Simulation summary

crystal & case & method & mean q$_{B}$(Zr) [e] & mean q$_{B}$(O) [e] \\
\hline
ZrO$_{2}$ with the antipolar Pbca structure & lattice-matched to the polar phase's (001) plane under 0% biaxial strain, in its own preferred orientation by energy & r2SCAN+rVV10 & 2.69 & -1.34 \\